With PBE0-D3(BJ), we obtain for the gas-phase reaction SnCl3(NMe2) → SnCl2(NMe2) + Cl a d(Sn-Cl) to the leaving ligand in the reactant of 2.319 Å, a sum of Wiberg-Mayer bond orders to the leaving ligand of 0.80, an inverse compliance constant of the breaking bond of 220 N/m, a Bader charge of the leaving ligand in the reactant of -0.56 e and a bond snapping energy (electronic, unrelaxed fragments) of 350 kJ/mol. With PBE0-D3(BJ), we obtain for the gas-phase reaction SnCl2(OiPr)2 → SnCl(OiPr)2 + Cl a d(Sn-Cl) to the leaving ligand in the reactant of 2.315 Å, a sum of Wiberg-Mayer bond orders to the leaving ligand of 0.80, an inverse compliance constant of the breaking bond of 224 N/m, a Bader charge of the leaving ligand in the reactant of -0.56 e and a bond snapping energy (electronic, unrelaxed fragments) of 372 kJ/mol. With PBE0-D3(BJ), we obtain for the gas-phase reaction SnCl3(NH2) → SnCl2(NH2) + Cl a d(Sn-Cl) to the leaving ligand in the reactant of 2.312 Å, a sum of Wiberg-Mayer bond orders to the leaving ligand of 0.80, an inverse compliance constant of the breaking bond of 229 N/m, a Bader charge of the leaving ligand in the reactant of -0.56 e and a bond snapping energy (electronic, unrelaxed fragments) of 358 kJ/mol. Calculations on the gas-phase reaction SnCl3(OSiH3) → SnCl2(OSiH3) + Cl with PBE0-D3(BJ) yield a d(Sn-Cl) to the leaving ligand in the reactant of 2.295 Å, a sum of Wiberg-Mayer bond orders to the leaving ligand of 0.84, an inverse compliance constant of the breaking bond of 245 N/m, a Bader charge of the leaving ligand in the reactant of -0.53 e and a bond snapping energy (electronic, unrelaxed fragments) of 359 kJ/mol. With PBE0-D3(BJ), we obtain for the gas-phase reaction SnCl(NH2)3 → Sn(NH2)3 + Cl a d(Sn-Cl) to the leaving ligand in the reactant of 2.356 Å, a sum of Wiberg-Mayer bond orders to the leaving ligand of 0.73, an inverse compliance constant of the breaking bond of 191 N/m, a Bader charge of the leaving ligand in the reactant of -0.63 e and a bond snapping energy (electronic, unrelaxed fragments) of 397 kJ/mol.